Ag at the (11-22)[1-100] symmetric tilt grain boundary in hcp Ru, substituting on the most open Ru site, one solute atom per 0.95 nm² by DFT (r2SCAN) (remark: this method missed its lab check) -> E_seg vs. substitutional solute in bulk Ru (E_seg < 0: segregation favored) -0.47 eV
Ti at the coincidence interface of Ru(0001) with two sheets of graphene, 0.82 nm² per solute atom, 13:16 coincidence of surface unit cells, 13.9° in-plane rotation, strain in graphene of -1% and -1% by RPBE+D4 (remark: not checked against measurements; an idealized interface, with no sites tried inside the graphene; its dispersion energy is unsure; its electronic state is unsure) -> solute binding energy at the most stable site relative to a substitutional site in bulk Ru, negative if bound -0.59 eV
magnesium at the coincidence-lattice interface between Ru(0001) and the Si-terminated (111) face of cubic 3C-SiC, solute coverage 1 atom per 0.76 nm², 4:3 coincidence cell, 30° rotation, SiC strained 1.4% and 1.4% by RPBE (remark: not checked against measurements; an idealized interface, with no sites tried inside the SiC) -> solute binding energy at the most stable site relative to a substitutional site in bulk Ru, negative if bound -1.11 eV
interfacial S at coincident Ru(0001)/TiN(001), solute coverage 1 atom per 1.01 nm², 16:11 coincidence cell, 4.3° rotation, TiN strained 3.1% and -0.2% by DFT (r2SCAN) (remark: not checked against measurements; an idealized interface, with no sites tried inside the TiN) -> solute binding energy at the most stable site relative to a substitutional site in bulk Ru, negative if bound -2.49 eV